Calculated properties

| Crystal | Symmetry | Method | Largest spin moment on one atom [μB] |
|---|---|---|---|
| KAgRuCl6 | P312 | LMBJ | 1.304 |